Calculated properties

At the DFT-LDA level, a BaAg2InSe4(100) slab in I-42m (10.8 Å thick film) shows a calculated band gap of 0.00 eV. At the HLE17 level, the (010) surface of MgBe2S3 in Cc (5.5 Å film) shows a calculated band gap of 3.92 eV. According to HSE06 hybrid DFT, the (100) surface of Ni4Zn3Ge in I4/mmm (3.8 Å film) has a calculated band gap of 0.00 eV. According to TASK, Zn3HgSe2Te2 in Amm2 has a calculated band gap of 1.50 eV.